DFT results

- La4ScZn (space group P4/mmm): DFT-r2SCAN unscreened free-carrier plasma energy ħω_p 3.40 eV, lowest principal unscreened plasma frequency 2.19 eV, lowest plasmon energy ħω_pl 10.59 eV, negative of the ratio of the real to the imaginary part of the permittivity at 633 nm 0.44, solar energy absorption of an opaque layer 35 %, luminous transmittance of a 10 nm thick film 21 %
- Hf3MoAl8 (space group R3m): DFT-r2SCAN unscreened free-carrier plasma energy ħω_p 3.13 eV, lowest principal unscreened plasma frequency 3.06 eV, lowest plasmon energy ħω_pl 17.25 eV, solar energy absorption of an opaque layer 43 %, luminous transmittance of a 10 nm thick film 18 %, hyperbolic bandwidth 0.00 eV
- Mg4Ni (space group Ibam): DFT-r2SCAN unscreened free-carrier plasma energy ħω_p 5.17 eV, lowest principal unscreened plasma frequency 4.37 eV, lowest plasmon energy ħω_pl 10.75 eV, negative of the ratio of the real to the imaginary part of the permittivity at 633 nm 0.86, solar energy absorption of an opaque layer 23 %, luminous transmittance of a 10 nm thick film 21 %
- SmRu2Si2 (space group I4/mmm): DFT-r2SCAN unscreened free-carrier plasma energy ħω_p 4.75 eV, lowest principal unscreened plasma frequency 4.12 eV, lowest plasmon energy ħω_pl 18.06 eV, solar energy absorption of an opaque layer 48 %, luminous transmittance of a 10 nm thick film 30 %, hyperbolic bandwidth 0.00 eV